Calculated properties

crystal	case	functional	remark	equilibrium length of the newly formed Br-Ga bond in the optimized product structure [angstrom]	equilibrium length of the newly formed B-O bond in the optimized product structure [angstrom]
bare β-Ga2O3(010)	ligand transfer O* + BBr3 → O-BBr2* + Br*, which hands Br to a top Ga atom (originally bonded to 3 O), 1.37 nm² cell	r2SCAN+rVV10	the surface is metastable, as it has a lower form	2.28	1.41